compound & space group & system & theory & result & lab value \\
\hline
AlVO4 & C2/m, #12 & - & PET-MAD-S 1.6 (machine-learned potential) & Voigt–Reuss–Hill shear modulus 82.74 GPa; Young's modulus (Voigt–Reuss–Hill average) 212.2 GPa; polycrystalline Poisson's ratio ν (Hill average) 0.282; polycrystalline P-wave velocity 8.590 km/s; polycrystalline transverse sound velocity 4.733 km/s; θD^el 714.1 K & - \\
MgZn5Te2Se4 & Cm, #8 & - & MACE-MPA-0+D3(BJ) (machine-learned potential) & formation energy from the elements -0.6 eV per atom & - \\
D019 Fe3Sn & P6_3/mmc, #194 & (0001) biaxial strain, ε = +2.4% & GGA-PBEsol & lowest Γ-point phonon frequency excluding acoustic modes (imaginary reported as negative) 102.0 cm⁻¹ & - \\
ScAsS3 & R3c, #161 & - & PET-OMat-S (machine-learned potential) & formation energy from the elements -1.0 eV per atom & - \\
Ba2ZrTiO6 & Fm-3m, #225 & - & r²SCAN & atomic volume 14 Å³/atom & - \\
FeNi3 & I4/mmm, #139 & in the unit cell of FePd3 & PBEsol+SOC & density of electronic states g(E) within roughly 0.2 eV on either side of the Fermi level 1.312 states/eV per atom; maximum atom-resolved spin moment 3.113 μ_B; largest magnitude of the atomic orbital moment μL 0.080 μ_B & unstrained FeNi3 (phase not stated): ordered moment 2.91 μB (for Fe) \\
Hf2CuNi3Al2 & P-4m2 & - & HISS+SOC & calculated band gap 0.0 eV & - \\
HgZn3S3Se & R3m & - & SOGGA & electron band mass 0.11 mₑ & - \\
Na2In2S3Te & C2 & - & GGA-PBEsol & low-frequency dielectric constant 9 & - \\
HfMoSe2Te2 & P-3m1, #164 & - & PBEsol+DMFT & largest persistent d-electron local moment in the paramagnet 0.197 μ_B; largest instantaneous d-shell magnetic moment 1.874 μ_B; quasiparticle mass enhancement factor m*/mb 1.123 & - \\
Cs2MoOF5 & I4mm & -3.6% biaxial strain in the (001) plane & r2SCAN+SOC & maximum atom-resolved spin moment 0.886 μ_B; largest magnitude of the atomic orbital moment μL 0.046 μ_B & - \\
Ca2PtAuP2 & P-6m2, #187 & (001) biaxial strain, ε = +4.5% & HSE & lowest Γ-point phonon frequency excluding acoustic modes (imaginary reported as negative) 40.83 cm⁻¹ & - \\